Relaxed structures from a DFT study of Pt on Co's site at the basal ⟨a⟩ edge dislocation in Co (P63/mmc)

They can include metastable forms and reference structures, such as a clean host or a free molecule. Learned potentials proposed many of the starting structures, and made any amorphous part.

The defect in the dipole's cell (Co743Pt, net moment 1233.7 μB), relaxed in RPBE with the first 500 atoms held:
744
Lattice="39.1538 0 0 0.0682 24.4975 2.1788 0 0 8.7151" pbc="T T T"
Co 9.427 5.296 0.511
Co 12.111 5.293 0.528
Co 4.012 5.225 0.642
Co 6.728 5.303 0.561
Co 14.832 5.261 0.603
Co 19.924 0.987 0.742
Co 17.309 1.12 0.718
Co 4.181 1.202 0.7
Co 14.694 1.227 0.691
Co 6.795 1.272 0.68
Co 9.428 1.291 0.673
Co 12.07 1.279 0.676
Co 25.227 4.828 0.71
Co 27.77 4.785 0.712
Co 30.311 4.782 0.713
Co 32.853 4.818 0.712
Co 22.678 4.904 0.705
Co 35.397 4.888 0.71
Co 20.113 5.01 0.694
Co 37.952 4.985 0.704
Co 1.378 5.101 0.686
Co 17.511 5.135 0.667
Co 25.126 0.775 0.777
Co 22.529 0.862 0.76
Co 5.88 9.446 0.857
Co 10.704 9.447 0.927
Co 8.297 9.457 0.914
Co 13.114 9.45 0.887
Co 8.098 3.301 1.234
Co 10.758 3.294 1.22
Co 2.815 3.167 1.345
Co 16.056 3.208 1.316
Co 5.452 3.277 1.287
Co 13.414 3.287 1.257
Co 24.245 15.09 1.342
Co 23.881 2.838 1.432
Co 26.457 2.773 1.443
Co 21.295 2.939 1.408
Co 18.688 3.068 1.37
Co 26.546 6.84 1.409
Co 29.05 6.818 1.407
Co 31.555 6.834 1.409
Co 24.046 6.899 1.417
Co 34.058 6.886 1.416
Co 21.556 6.989 1.432
Co 36.555 6.968 1.428
Co 39.034 7.077 1.449
Co 26.615 10.937 1.364
Co 24.162 10.996 1.392
Co 21.711 11.099 1.433
Co 21.816 15.221 1.413
Co 19.091 7.109 1.463
Co 2.326 7.209 1.496
Co 16.668 7.256 1.538
Co 19.27 11.233 1.478
Co 2.159 11.333 1.507
Co 16.831 11.371 1.524
Co 19.377 15.364 1.459
Co 16.923 15.485 1.489
Co 7.018 15.61 1.521
Co 9.498 15.634 1.53
Co 11.977 15.621 1.527
Co 14.454 15.571 1.511
Co 4.726 7.351 1.606
Co 4.603 11.448 1.552
Co 7.053 11.51 1.598
Co 9.497 11.519 1.625
Co 11.937 11.513 1.614
Co 14.385 11.471 1.573
Co 7.105 7.394 1.748
Co 14.284 7.38 1.679
Co 9.499 7.357 1.81
Co 11.901 7.366 1.789
Co 8.084 5.301 2.708
Co 10.768 5.293 2.689
Co 13.466 5.29 2.739
Co 24.3 17.139 2.715
Co 2.685 5.163 2.847
Co 16.184 5.202 2.819
Co 5.364 5.279 2.782
Co 24.104 8.946 2.848
Co 26.58 8.887 2.831
Co 29.059 8.865 2.824
Co 31.539 8.88 2.83
Co 34.017 8.931 2.846
Co 24.179 13.047 2.793
Co 21.736 13.16 2.842
Co 21.909 17.282 2.842
Co 23.828 0.813 2.948
Co 21.228 0.921 2.93
Co 18.617 1.054 2.909
Co 5.487 1.244 2.867
Co 16.001 1.18 2.883
Co 8.109 1.286 2.854
Co 10.75 1.288 2.852
Co 13.384 1.26 2.861
Co 26.499 4.802 2.89
Co 29.041 4.779 2.891
Co 31.582 4.795 2.891
Co 34.124 4.849 2.89
Co 23.953 4.862 2.887
Co 36.673 4.933 2.886
Co 0.084 5.042 2.875
Co 21.398 4.954 2.88
Co 18.818 5.07 2.862
Co 21.639 9.041 2.872
Co 36.488 9.019 2.867
Co 38.945 9.135 2.894
Co 19.189 9.169 2.905
Co 2.234 9.27 2.934
Co 19.297 13.301 2.887
Co 16.854 13.429 2.932
Co 19.474 17.422 2.902
Co 17 17.535 2.927
Co 14.507 17.618 2.94
Co 6.996 17.656 2.944
Co 9.501 17.681 2.947
Co 12.005 17.668 2.946
Co 17.234 21.588 2.938
Co 6.929 21.723 2.91
Co 12.077 21.736 2.91
Co 14.652 21.68 2.919
Co 9.502 21.751 2.907
Co 16.754 9.315 2.956
Co 4.665 9.403 2.997
Co 14.325 9.43 3.032
Co 4.591 13.5 2.958
Co 14.402 13.522 2.971
Co 7.047 13.562 2.987
Co 9.499 13.581 2.998
Co 11.949 13.57 2.994
Co 22.46 21.324 3.022
Co 19.834 21.465 2.972
Co 9.501 9.449 3.107
Co 7.091 9.462 3.068
Co 11.908 9.45 3.091
Co 6.774 3.299 3.437
Co 9.428 3.297 3.399
Co 12.088 3.293 3.412
Co 1.503 3.099 3.549
Co 17.375 3.14 3.523
Co 4.133 3.23 3.496
Co 14.736 3.26 3.465
Co 27.841 10.923 3.537
Co 25.169 2.801 3.617
Co 27.744 2.755 3.625
Co 22.59 2.884 3.6
Co 19.995 3.001 3.57
Co 27.798 6.824 3.586
Co 30.302 6.821 3.586
Co 22.799 6.94 3.602
Co 25.295 6.865 3.591
Co 32.807 6.855 3.591
Co 35.308 6.923 3.6
Co 20.319 7.046 3.622
Co 37.798 7.02 3.615
Co 1.109 7.141 3.646
Co 22.936 11.042 3.591
Co 25.389 10.961 3.555
Co 20.49 11.164 3.634
Co 23.031 15.149 3.56
Co 20.598 15.294 3.617
Co 15.861 19.616 3.647
Co 5.689 19.667 3.643
Co 8.231 19.712 3.642
Co 10.772 19.718 3.642
Co 13.314 19.685 3.644
Co 21.213 23.411 3.63
Co 18.601 23.545 3.607
Co 5.606 23.722 3.579
Co 13.402 23.739 3.573
Co 15.998 23.662 3.589
Co 8.2 23.768 3.565
Co 10.802 23.773 3.561
Co 17.873 7.18 3.671
Co 3.531 7.281 3.721
Co 18.051 11.304 3.68
Co 3.38 11.396 3.708
Co 15.61 11.429 3.727
Co 18.152 15.428 3.654
Co 15.69 15.533 3.68
Co 5.779 15.585 3.692
Co 8.258 15.627 3.706
Co 10.738 15.632 3.709
Co 13.216 15.601 3.699
Co 23.664 19.266 3.73
Co 21.01 19.397 3.677
Co 18.421 19.517 3.656
Co 23.829 23.294 3.657
Co 15.473 7.331 3.782
Co 5.828 11.487 3.755
Co 8.277 11.519 3.794
Co 10.717 11.517 3.803
Co 13.16 11.499 3.775
Co 5.916 7.396 3.861
Co 13.095 7.382 3.925
Co 8.299 7.373 3.97
Co 10.701 7.354 3.988
Co 6.728 5.302 4.919
Co 9.427 5.296 4.868
Co 12.111 5.294 4.886
Co 25.404 13.011 4.948
Co 14.694 1.227 5.049
Co 6.795 1.272 5.037
Co 9.428 1.291 5.031
Co 12.07 1.279 5.034
Co 1.378 5.101 5.043
Co 17.511 5.135 5.024
Co 4.011 5.226 4.999
Co 14.831 5.261 4.96
Co 25.342 8.911 5.017
Co 27.82 8.871 5.004
Co 30.299 8.868 5.004
Co 32.779 8.901 5.016
Co 22.87 8.989 5.038
Co 35.254 8.971 5.035
Co 22.956 13.097 4.997
Co 20.517 13.23 5.044
Co 23.109 17.205 4.966
Co 25.126 0.775 5.135
Co 22.529 0.862 5.118
Co 19.924 0.987 5.099
Co 17.309 1.12 5.075
Co 4.181 1.202 5.058
Co 25.227 4.828 5.067
Co 27.77 4.785 5.07
Co 30.311 4.782 5.07
Co 32.853 4.818 5.07
Co 22.678 4.904 5.063
Co 35.397 4.888 5.068
Co 20.113 5.01 5.052
Co 37.952 4.985 5.061
Co 20.412 9.102 5.065
Co 37.719 9.074 5.058
Co 1.014 9.201 5.09
Co 17.97 9.241 5.106
Co 3.45 9.34 5.14
Co 18.077 13.368 5.088
Co 15.628 13.481 5.131
Co 20.697 17.355 5.057
Co 18.241 17.482 5.096
Co 5.744 17.63 5.119
Co 13.257 17.647 5.123
Co 15.755 17.58 5.113
Co 8.248 17.673 5.125
Co 10.753 17.679 5.126
Co 18.531 21.53 5.132
Co 15.941 21.639 5.106
Co 5.642 21.695 5.093
Co 8.215 21.742 5.087
Co 10.789 21.749 5.087
Co 13.364 21.713 5.092
Co 5.88 9.446 5.214
Co 15.539 9.382 5.171
Co 13.114 9.45 5.245
Co 5.819 13.536 5.153
Co 8.274 13.576 5.174
Co 10.724 13.579 5.176
Co 13.175 13.552 5.164
Co 23.78 21.263 5.231
Co 21.144 21.395 5.174
Co 10.704 9.447 5.285
Co 8.297 9.457 5.272
Co 5.452 3.278 5.645
Co 8.099 3.301 5.591
Co 10.759 3.294 5.577
Co 13.414 3.287 5.615
Co 18.688 3.068 5.727
Co 2.815 3.167 5.703
Co 16.056 3.208 5.674
Co 26.615 10.937 5.722
Co 24.162 10.996 5.749
Co 24.245 15.089 5.7
Co 6.902 23.75 5.75
Co 9.5 23.775 5.739
Co 12.103 23.761 5.744
Co 23.881 2.838 5.789
Co 26.457 2.773 5.801
Co 21.295 2.939 5.766
Co 26.546 6.84 5.767
Co 29.05 6.818 5.765
Co 31.555 6.834 5.767
Co 24.046 6.899 5.774
Co 34.058 6.886 5.774
Co 21.556 6.989 5.789
Co 36.555 6.968 5.786
Co 19.091 7.109 5.82
Co 39.034 7.077 5.806
Co 21.711 11.099 5.791
Co 19.27 11.233 5.835
Co 21.816 15.221 5.771
Co 19.377 15.364 5.816
Co 16.923 15.485 5.847
Co 19.71 19.459 5.843
Co 17.138 19.57 5.829
Co 6.96 19.694 5.821
Co 9.501 19.72 5.82
Co 12.043 19.706 5.822
Co 14.587 19.655 5.824
Co 22.522 23.348 5.822
Co 25.137 23.254 5.847
Co 19.906 23.478 5.797
Co 17.298 23.608 5.777
Co 14.7 23.706 5.76
Co 2.326 7.209 5.854
Co 16.668 7.256 5.895
Co 2.159 11.333 5.865
Co 4.603 11.448 5.91
Co 16.831 11.371 5.882
Co 14.385 11.471 5.93
Co 7.018 15.61 5.879
Co 9.498 15.634 5.888
Co 11.977 15.621 5.884
Co 14.454 15.571 5.869
Co 22.325 19.331 5.877
Co 4.726 7.352 5.964
Co 14.284 7.38 6.036
Co 7.053 11.51 5.956
Co 9.497 11.519 5.982
Co 11.937 11.513 5.972
Co 7.105 7.393 6.106
Co 11.901 7.366 6.147
Co 9.498 7.357 6.167
Co 10.768 5.293 7.047
Co 5.364 5.28 7.14
Co 8.084 5.301 7.065
Co 13.467 5.29 7.097
Co 24.3 17.137 7.073
Co 5.487 1.244 7.225
Co 16.001 1.18 7.24
Co 8.109 1.286 7.211
Co 10.75 1.288 7.21
Co 13.385 1.26 7.218
Co 26.499 4.802 7.247
Co 29.041 4.779 7.249
Co 31.582 4.795 7.249
Co 34.124 4.849 7.248
Co 23.953 4.862 7.244
Co 36.673 4.933 7.244
Co 0.084 5.042 7.233
Co 21.398 4.954 7.237
Co 18.818 5.07 7.22
Co 2.685 5.163 7.205
Co 16.184 5.202 7.176
Co 24.104 8.946 7.205
Co 26.58 8.887 7.188
Co 29.059 8.865 7.181
Co 31.539 8.88 7.188
Co 34.017 8.931 7.204
Co 21.639 9.041 7.229
Co 36.488 9.019 7.225
Co 24.179 13.047 7.151
Co 21.736 13.16 7.199
Co 19.297 13.3 7.245
Co 21.909 17.282 7.2
Co 23.828 0.813 7.305
Co 21.228 0.921 7.288
Co 18.617 1.054 7.266
Co 38.945 9.135 7.252
Co 19.189 9.169 7.262
Co 2.234 9.27 7.291
Co 16.754 9.314 7.314
Co 16.854 13.429 7.289
Co 4.591 13.5 7.315
Co 14.402 13.522 7.328
Co 7.047 13.562 7.345
Co 19.474 17.422 7.259
Co 17.001 17.535 7.285
Co 14.507 17.618 7.297
Co 6.996 17.656 7.302
Co 9.501 17.681 7.305
Co 12.005 17.668 7.304
Co 19.834 21.465 7.33
Co 17.234 21.588 7.296
Co 6.929 21.723 7.268
Co 12.077 21.736 7.267
Co 14.652 21.68 7.276
Co 9.502 21.751 7.265
Co 4.665 9.403 7.354
Co 14.325 9.43 7.389
Co 7.091 9.461 7.426
Co 11.908 9.45 7.449
Co 9.499 13.581 7.356
Co 11.949 13.57 7.351
Co 22.461 21.324 7.38
Co 9.501 9.449 7.464
Co 6.773 3.299 7.794
Co 9.428 3.296 7.756
Co 12.088 3.293 7.769
Co 14.736 3.26 7.823
Co 19.995 3.001 7.927
Co 1.503 3.099 7.906
Co 17.375 3.14 7.881
Co 4.133 3.23 7.853
Co 27.798 6.824 7.944
Co 30.302 6.821 7.944
Co 25.295 6.865 7.948
Co 32.807 6.855 7.948
Co 27.841 10.923 7.894
Co 22.936 11.042 7.948
Co 25.389 10.961 7.912
Co 23.031 15.149 7.917
Co 5.605 23.722 7.937
Co 13.402 23.739 7.93
Co 15.998 23.662 7.947
Co 8.2 23.768 7.922
Co 10.802 23.773 7.919
Co 25.169 2.801 7.975
Co 27.744 2.755 7.982
Co 22.59 2.884 7.958
Co 22.799 6.94 7.959
Co 35.308 6.923 7.958
Co 20.319 7.046 7.98
Co 37.798 7.02 7.973
Co 1.109 7.141 8.003
Co 17.873 7.18 8.028
Co 20.49 11.164 7.992
Co 18.051 11.304 8.037
Co 20.598 15.294 7.975
Co 18.152 15.428 8.011
Co 15.69 15.532 8.037
Co 5.779 15.585 8.049
Co 21.01 19.397 8.035
Co 18.421 19.517 8.013
Co 15.861 19.616 8.005
Co 5.689 19.667 8
Co 8.231 19.712 7.999
Co 10.772 19.718 8
Co 13.314 19.685 8.001
Co 23.829 23.294 8.014
Co 21.214 23.411 7.987
Co 18.601 23.545 7.965
Co 3.531 7.281 8.078
Co 15.473 7.33 8.139
Co 3.38 11.396 8.066
Co 15.61 11.429 8.085
Co 5.828 11.487 8.112
Co 13.16 11.5 8.132
Co 8.258 15.627 8.063
Co 10.738 15.632 8.067
Co 13.216 15.601 8.056
Co 23.664 19.265 8.088
Co 5.916 7.397 8.218
Co 8.276 11.519 8.152
Co 10.717 11.517 8.16
Co 8.298 7.372 8.327
Co 10.701 7.354 8.346
Co 13.095 7.382 8.282
Co 25.404 13.012 9.306
Co 23.109 17.205 9.323
Co 25.342 8.911 9.374
Co 27.82 8.871 9.362
Co 30.299 8.868 9.361
Co 32.779 8.901 9.373
Co 22.87 8.989 9.395
Co 35.254 8.971 9.392
Co 20.412 9.102 9.423
Co 37.719 9.074 9.416
Co 1.014 9.201 9.448
Co 22.956 13.097 9.354
Co 20.517 13.23 9.401
Co 18.077 13.368 9.446
Co 20.697 17.355 9.415
Co 5.642 21.695 9.45
Co 8.215 21.742 9.444
Co 10.789 21.749 9.444
Co 13.364 21.713 9.449
Co 17.97 9.241 9.464
Co 3.45 9.34 9.498
Co 15.539 9.382 9.529
Co 5.819 13.536 9.511
Co 15.628 13.481 9.489
Co 8.274 13.576 9.531
Co 10.724 13.579 9.534
Co 13.175 13.551 9.521
Co 18.241 17.482 9.453
Co 5.744 17.63 9.477
Co 13.257 17.647 9.48
Co 15.755 17.58 9.471
Co 8.248 17.673 9.482
Co 10.753 17.679 9.484
Co 21.144 21.395 9.532
Co 18.531 21.53 9.49
Co 15.941 21.639 9.463
Co 23.78 21.263 9.588
Co 17.298 23.608 10.134
Co 6.902 23.75 10.108
Co 14.7 23.706 10.117
Co 9.5 23.776 10.097
Co 12.103 23.761 10.102
Co 22.325 19.33 10.234
Co 19.71 19.459 10.2
Co 17.138 19.57 10.187
Co 6.96 19.694 10.178
Co 9.501 19.72 10.178
Co 12.043 19.706 10.179
Co 14.587 19.655 10.181
Co 22.522 23.348 10.18
Co 25.137 23.254 10.204
Co 19.906 23.478 10.154
Co 38.117 0.96 0.747
Co 1.57 1.086 0.726
Co 27.72 0.735 0.791
Co 30.32 0.734 0.793
Co 32.919 0.766 0.781
Co 35.516 0.842 0.765
Co 29.029 2.752 1.448
Co 31.604 2.768 1.446
Co 34.177 2.822 1.439
Co 36.756 2.914 1.421
Co 0.197 3.034 1.391
Co 29.065 10.919 1.355
Co 31.515 10.927 1.361
Co 33.972 10.975 1.384
Co 36.427 11.068 1.424
Co 36.335 15.194 1.405
Co 38.873 11.198 1.466
Co 38.777 15.329 1.453
Co 2.075 15.454 1.481
Co 4.542 15.549 1.504
Co 29.078 17.146 2.542
Co 26.679 17.12 2.586
Co 31.479 17.133 2.575
Co 26.628 12.99 2.748
Co 29.07 12.982 2.727
Co 31.509 12.978 2.741
Co 33.845 17.002 2.67
Co 33.96 13.016 2.786
Co 36.415 13.12 2.83
Co 36.244 17.255 2.832
Co 36.813 0.899 2.937
Co 0.264 1.022 2.916
Co 2.875 1.148 2.892
Co 38.852 13.266 2.877
Co 2.14 13.396 2.917
Co 38.684 17.39 2.897
Co 2.003 17.506 2.922
Co 4.495 17.596 2.935
Co 1.778 21.559 2.94
Co 4.357 21.658 2.92
Co 26.421 0.75 2.964
Co 29.02 0.73 2.974
Co 31.621 0.748 2.969
Co 34.217 0.799 2.954
Co 35.726 21.34 3.014
Co 38.336 21.44 2.974
Co 25.097 21.223 3.079
Co 27.741 21.208 3.123
Co 30.387 21.214 3.127
Co 33.015 21.251 3.072
Co 27.871 15.049 3.432
Co 30.278 15.05 3.427
Co 30.289 10.919 3.536
Co 32.685 15.027 3.48
Co 25.458 15.054 3.483
Co 35.127 15.083 3.548
Co 30.316 2.755 3.627
Co 32.891 2.791 3.623
Co 35.465 2.865 3.61
Co 38.051 2.972 3.587
Co 32.742 10.946 3.55
Co 35.201 11.017 3.583
Co 37.652 11.129 3.624
Co 37.554 15.265 3.609
Co 0.847 15.395 3.647
Co 3.147 19.59 3.646
Co 36.96 23.387 3.64
Co 0.414 23.514 3.614
Co 3.014 23.633 3.596
Co 0.94 11.265 3.665
Co 3.307 15.506 3.672
Pt 34.469 19.216 3.732
Co 37.177 19.37 3.671
Co 0.593 19.487 3.655
Co 26.443 23.23 3.677
Co 29.074 23.217 3.686
Co 31.708 23.231 3.683
Co 34.335 23.283 3.661
Co 26.379 19.203 3.81
Co 29.055 19.206 3.85
Co 31.704 19.216 3.825
Co 27.878 17.138 4.733
Co 30.287 17.139 4.726
Co 25.49 17.109 4.82
Co 32.687 17.119 4.801
Co 27.851 12.983 4.912
Co 30.291 12.982 4.909
Co 32.737 12.989 4.944
Co 35.188 13.062 4.993
Co 37.633 13.191 5.031
Co 35.081 17.079 4.976
Co 27.721 0.734 5.149
Co 32.92 0.766 5.142
Co 35.514 0.842 5.124
Co 38.116 0.958 5.105
Co 1.57 1.086 5.083
Co 0.919 13.332 5.076
Co 3.365 13.452 5.117
Co 37.474 17.321 5.055
Co 0.767 17.452 5.09
Co 3.249 17.554 5.108
Co 0.48 21.499 5.134
Co 3.069 21.612 5.107
Co 30.321 0.733 5.153
Co 37.022 21.365 5.187
Co 26.418 21.207 5.283
Co 29.067 21.21 5.311
Co 31.708 21.22 5.298
Co 34.368 21.274 5.28
Co 26.668 15.045 5.632
Co 31.486 15.045 5.622
Co 29.077 15.053 5.602
Co 0.197 3.034 5.749
Co 29.065 10.919 5.713
Co 31.514 10.927 5.719
Co 33.971 10.976 5.743
Co 33.903 15.057 5.695
Co 29.029 2.751 5.805
Co 31.604 2.768 5.804
Co 34.177 2.823 5.796
Co 36.756 2.914 5.778
Co 36.429 11.069 5.783
Co 38.874 11.196 5.824
Co 36.352 15.165 5.771
Co 38.781 15.329 5.809
Co 2.077 15.454 5.839
Co 38.456 19.428 5.84
Co 1.871 19.542 5.828
Co 4.419 19.632 5.823
Co 35.649 23.323 5.828
Co 38.262 23.448 5.803
Co 1.714 23.575 5.783
Co 4.31 23.683 5.766
Co 4.542 15.549 5.861
Co 25.021 19.217 5.95
Co 35.845 19.282 5.926
Co 27.756 23.218 5.861
Co 30.391 23.222 5.865
Co 33.023 23.246 5.854
Co 27.722 19.205 6.016
Co 30.385 19.204 6.024
Co 33.036 19.223 6.012
Co 26.68 17.12 6.943
Co 29.08 17.147 6.899
Co 31.483 17.118 6.928
Co 26.628 12.99 7.105
Co 29.07 12.982 7.084
Co 31.511 12.982 7.099
Co 33.965 13.021 7.148
Co 33.868 17.13 7.054
Co 2.876 1.148 7.249
Co 36.411 13.122 7.195
Co 38.851 13.264 7.234
Co 36.264 17.236 7.201
Co 26.421 0.75 7.321
Co 29.02 0.727 7.331
Co 31.621 0.744 7.326
Co 34.217 0.799 7.31
Co 36.815 0.897 7.293
Co 0.266 1.022 7.273
Co 2.14 13.395 7.275
Co 38.691 17.39 7.257
Co 2.005 17.506 7.28
Co 4.496 17.596 7.293
Co 38.335 21.435 7.332
Co 1.778 21.559 7.297
Co 4.357 21.658 7.277
Co 25.098 21.222 7.436
Co 35.706 21.298 7.395
Co 27.741 21.207 7.481
Co 30.394 21.207 7.486
Co 33.043 21.22 7.463
Co 27.873 15.049 7.789
Co 32.693 15.033 7.826
Co 25.459 15.054 7.841
Co 30.281 15.05 7.786
Co 38.051 2.971 7.944
Co 30.29 10.921 7.893
Co 32.742 10.945 7.906
Co 35.2 11.016 7.939
Co 35.122 15.121 7.906
Co 30.317 2.754 7.984
Co 32.891 2.79 7.98
Co 35.465 2.864 7.968
Co 37.653 11.13 7.982
Co 0.941 11.265 8.023
Co 37.56 15.255 7.971
Co 0.849 15.394 8.005
Co 3.308 15.505 8.03
Co 37.166 19.365 8.033
Co 0.591 19.487 8.01
Co 3.147 19.59 8.003
Co 26.443 23.23 8.035
Co 29.075 23.213 8.042
Co 31.711 23.227 8.037
Co 34.339 23.276 8.019
Co 36.956 23.386 7.992
Co 0.412 23.513 7.971
Co 3.013 23.633 7.953
Co 34.477 19.25 8.096
Co 26.379 19.204 8.167
Co 29.058 19.206 8.207
Co 31.724 19.193 8.182
Co 27.875 17.137 9.089
Co 30.281 17.145 9.085
Co 25.489 17.11 9.178
Co 32.667 17.079 9.152
Co 27.85 12.983 9.269
Co 30.289 12.981 9.266
Co 32.731 12.988 9.297
Co 35.193 13.062 9.346
Co 35.047 17.186 9.307
Co 37.632 13.196 9.394
Co 0.918 13.332 9.433
Co 37.464 17.321 9.412
Co 0.764 17.451 9.45
Co 3.365 13.452 9.474
Co 3.248 17.554 9.466
Co 37.033 21.377 9.531
Co 0.484 21.501 9.491
Co 3.07 21.613 9.464
Co 26.418 21.207 9.641
Co 31.716 21.206 9.647
Co 34.373 21.242 9.595
Co 29.065 21.21 9.667
Co 26.667 15.045 9.99
Co 31.484 15.04 9.985
Co 33.906 15.035 10.029
Co 29.076 15.053 9.958
Co 1.715 23.576 10.141
Co 4.311 23.683 10.124
Co 35.879 19.316 10.195
Co 38.464 19.43 10.198
Co 1.873 19.542 10.185
Co 4.419 19.632 10.18
Co 27.758 23.218 10.219
Co 30.396 23.216 10.22
Co 33.026 23.244 10.205
Co 35.647 23.324 10.181
Co 38.264 23.451 10.161
Co 25.021 19.218 10.307
Co 33.057 19.188 10.279
Co 27.722 19.205 10.373
Co 30.386 19.207 10.383
